formula	space group	system	method	result
tetragonal PdRh	P4/mmm, no. 123	-3.6% [110] uniaxial strain, lateral dimensions fixed	rVV10	density of states within about 0.2 eV of the Fermi level 1.721 states/eV per atom; mean Fermi velocity 3.609 10⁵ m/s
S₅SeVW₂	-	nanosheet	GGA-PBE	net moment 0.06 μB per atom